Calculated properties

According to RPBE, the Al-rich anti-phase boundary on the (1 1 1) plane with translation vector 1/2[1 -1 1] in NiAl (CsCl structure) (remark: not checked against measurements) has an APB formation energy per unit area, elemental Al as the reservoir of 0.297 J/m^2.